DFT (r2SCAN) run on CoO₆Pb₂Ta [Fm3̄m, No. 225] finished: ε∞ (r2SCAN) = 7.49